DFT results

At the r2SCAN+rVV10 level, the etch step H(g) → H (on the site's neighbour Si), with the surface's Si-Si parted (the first reaction of H• near the Si-Si back bond of (*Si)2(*SiH)SiH; biaxially strained by +2%) on dimerized Si(100)-(2×1) with one terminal Si-H bond per dimer atom (in-plane cell area of 1.23 nm²) shows a change Δp in the outward component of the cell's electric dipole moment from the starting surface to the final state with products adsorbed of -0.06 e Å. According to r2SCAN+rVV10, the etch step (*O)3SiF + H2O(g) → (*O)2SiF(OH) + *OH (H2O breaking the Si-O back bond; once the site has reacted with 1 HF) on bare α-quartz SiO2(0001), closed by siloxane bridges (1.44 nm² cell) has a change in outward dipole moment per cell from the initial surface to the transition state of 0.40 e Å and a change Δp in the outward component of the cell's electric dipole moment from the starting surface to the final state with products adsorbed of 0.32 e Å. According to r2SCAN+rVV10, the reaction O-ZrCl3* + H2O → O-ZrCl2(OH)* + HCl (co-reactant's ligand exchange; following O-H* + ZrCl4 → O-ZrCl3* + HCl; the grafted Zr is bonded to one O and one OH of the surface) on amorphous HfO2 with 6.7 OH per nm² (1.19 nm² cell) (remark: one patch of a glass that a learned potential made; the saddle may be that of another motion) has a change in outward dipole moment per cell from the initial surface to the transition state of 0.73 e Å. At the r2SCAN+rVV10 level, the etch step (*Ge)3Ge(OH) + H2O(g) → (*Ge)2Ge(OH)2 + *GeH (H2O breaking the Ge-Ge back bond) on Ge(111) with a single hydrogen atom chemisorbed on each first-layer germanium atom (in-plane cell area of 1.25 nm²) shows a change in outward dipole moment per cell from the initial surface to the transition state of 0.04 e Å, a Hirshfeld partial charge on the reacting oxygen in the transition state of -0.20 e, a Hirshfeld partial charge on the reacting hydrogen in the transition state of 0.01 e and a change Δp in the outward component of the cell's electric dipole moment from the starting surface to the final state with products adsorbed of -0.03 e Å.